Simulation summary

We ran r2SCAN+D3(BJ) on Sb2Ga2SSe5 [Cm] (+1.5% uniaxial strain along [001]) and found that its elastic strain energy is 1.051 meV per atom and its longitudinal stress in uniaxial tension (+) or compression (−) is 0.966 GPa.
When Au3 Bi4 La3 [I-43d, cubic] is calculated with MACE-MPA-0 (machine-learned potential), the volume is 28.6 Å³/atom.